Calculated properties

Within HSEsol, BaAl2In2O7 [P63/m] (at 4.5 GPa) is found to have an elastic constant C13 of 109.5 GPa, an elastic constant C33 of 293.3 GPa, an elastic constant C44 of 65.19 GPa, a Voigt-Reuss-Hill Poisson ratio ν_VRH of 0.322, a polycrystalline longitudinal sound velocity of 6.783 km s⁻¹ and a vt (polycrystal) of 3.474 km s⁻¹.
Hg3S2Se [P6_3mc] ((0001)-plane biaxial strain: +2%) was studied in B1WC, where its theoretical E_gap equals 0.0 eV.